Compound; Space group; System; Method; Result; expt.
orthorhombic Ti₂CaO₅; #55; -; r2SCAN+rVV10; energy of formation -3.46 eV/atom; -
YHf3N4; Cmmm; -; r2SCAN; energy of formation -1.93 eV/atom; -
orthorhombic Sn₄Te₃S; #31; -; r2SCAN+rVV10; "density 5.98 g/cm³; energy above competing phases 48 meV/atom; cohesive energy 3.32 eV/atom"; -
KLiZnO2; C2/m; (001) surface; r2SCAN+rVV10; ionization energy 3.11 eV; -
monoclinic FeTi₂O₁₀P₂; #14; -; r2SCAN+U; "free path beyond which half of the heat is carried at 300 K by the Boltzmann equation in r2SCAN+U 14.1 nm; share of the heat-carrying phonons' scattering that is by four-phonon collisions at 300 K by the Boltzmann equation in r2SCAN+U 8.8 %"; -
N3SO2F; Cc; -; r2SCAN+rVV10; net moment 0.00 μB/atom; -
rhombohedral ScKTe₂; #166; -; HSE06; volume 32.5 Å³/atom; -
tetragonal MgGeSb₂; #122; -; r2SCAN's bands fitted to HSE06's (with spin-orbit coupling); band gap of the bands used, in HSE06 with spin-orbit coupling 0.87 eV; -
GdNi3; R-3m; (0001) surface; r2SCAN; work function 3.05 eV; -
cubic Re₃Ta₅; #229; spin-orbit: if heavy; Ziman's formula (on r2SCAN's electron-phonon coupling, with PBEsol's spin-orbit correction); rise of the phonon-limited resistivity with temperature at 300 K in r2SCAN, with any correction for spin-orbit coupling 0.365 % per K; -
cubic Mg₄Te₃Se; #215; (110) slab; r2SCAN+rVV10; surface energy 0.49 J/m2; -
triclinic TiZr₃Sr₄O₁₂; #2; -; HSE06; net moment 0.00 μB/atom; -
orthorhombic Co₂Ge; #62; -; r2SCAN; volume 11.3 Å³/atom; -
In3GaP4; P-43m; (310) surface; r2SCAN; surface energy 0.92 J/m2; -
CaGa2O4; Pna21; -; r2SCANh; "electronic permittivity 3.16; lowest optical vibration at Γ 58 cm⁻¹; highest vibration at Γ, with the longitudinal shift 808 cm⁻¹"; -
monoclinic ThNd₅Sb₆; #12; -; r2SCAN; phonon-limited resistivity at 300 K 24.2 μΩ cm; -
layered perovskite VSr₂O₄; -; -; r2SCAN; "shear modulus 79 GPa; Young's modulus 201 GPa"; -
tetragonal Ti₃Gd₂Na₂O₁₀; #139; -; r2SCAN; net moment 0.00 μB/atom; -
tetragonal Hf₄YN₅; #87; -; the Boltzmann equation for a metal (on r2SCAN's electron-phonon coupling, with PBEsol's spin-orbit correction); "mean free path of electrons at 300 K in r2SCAN, with any correction for spin-orbit coupling 5.2 nm; phonon-limited resistivity at 300 K in r2SCAN, with any correction for spin-orbit coupling 18.05 μΩ cm; resistivity at 300 K of a square wire 8 nm wide in r2SCAN, with any correction for spin-orbit coupling 25.6 μΩ cm; Drude lifetime of the electrons at 300 K 4.9 fs; ratio of the highest to the lowest resistivity by direction in r2SCAN, with any correction for spin-orbit coupling 1.00; phonon-limited resistivity at 300 K along the best direction in r2SCAN, with any correction for spin-orbit coupling 18.03 μΩ cm"; -
tetragonal CaZrAs₂O₈; #119; -; HSE06; "lattice thermal conductivity along a at 300 K by the Boltzmann equation in HSE06 7.24 W/(m K); lattice thermal conductivity along b at 300 K by the Boltzmann equation in HSE06 7.24 W/(m K); lattice thermal conductivity along c at 300 K by the Boltzmann equation in HSE06 10.79 W/(m K); free path beyond which half of the heat is carried at 300 K by the Boltzmann equation in HSE06 28.5 nm; mean lattice thermal conductivity with one isotope of each element at 300 K by the Boltzmann equation in HSE06 8.46 W/(m K); share of the heat-carrying phonons' scattering that is by four-phonon collisions at 300 K by the Boltzmann equation in HSE06 5.9 %"; -
trigonal Al₂Mg₂TeSe₄; #164; (0001) slab; r2SCAN+rVV10; surface energy 0.12 J/m2; -
rhombohedral GaS; #166; -; r2SCAN+D4; bulk modulus 35 GPa; GaS (P63/mmc): bulk modulus 37 GPa
monoclinic TiN₄O₁₂; #14; -; HSE06+D3; energy of formation -0.71 eV/atom; -
Ba3NbAs3O; Pnma; -; r2SCAN; "lattice thermal conductivity along a at 300 K by the Boltzmann equation in r2SCAN 2.49 W/(m K); lattice thermal conductivity along b at 300 K by the Boltzmann equation in r2SCAN 1.94 W/(m K); lattice thermal conductivity along c at 300 K by the Boltzmann equation in r2SCAN 1.31 W/(m K); free path beyond which half of the heat is carried at 300 K by the Boltzmann equation in r2SCAN 22.7 nm; mean lattice thermal conductivity with one isotope of each element at 300 K by the Boltzmann equation in r2SCAN 1.92 W/(m K); share of the heat-carrying phonons' scattering that is by four-phonon collisions at 300 K by the Boltzmann equation in r2SCAN 6.3 %"; -
triclinic LiMnPO₅H; #2; -; r2SCAN; volume 9.6 Å³/atom; -
Nb2Se; C2/m; -; r2SCAN, from the Fermi surface; mean plasma frequency 2.44 eV; -
tetragonal Pd₁₂TaY₃; #123; -; the bands' velocities (r2SCAN, with PBEsol's spin-orbit correction); plasma energy in r2SCAN, with any correction for spin-orbit coupling 3.35 eV; -
tetragonal Bi₂SnGa₂; #139; -; r2SCAN+rVV10; volume 25.8 Å³/atom; -
ilmenite-type ZnGeO₃; -; -; HSE06, with r2SCAN's spin-orbit correction; calculated band gap in the photodiode 4.42 eV; -
pyrochlore Zr₂La₂O₇; -; -; HSE06; lattice thermal conductivity in its best direction at 300 K by the Boltzmann equation in HSE06 2.10 W/(m K); -
cubic GeS₂; #205; -; r2SCAN+rVV10; "density 4.28 g/cm³; energy above competing phases 421 meV/atom; cohesive energy 3.38 eV/atom; states at Fermi level 0.43 per eV per atom"; GeS2 (phase not stated): density 2.94 g/cm³ (287 K), cohesive energy 3.63 eV per atom (heats of formation)
ilmenite NiTiO3; R-3; -; r2SCAN+U; "free path beyond which half of the heat is carried at 300 K by the Boltzmann equation in r2SCAN+U 65.4 nm; share of the heat-carrying phonons' scattering that is by four-phonon collisions at 300 K by the Boltzmann equation in r2SCAN+U 4.0 %"; -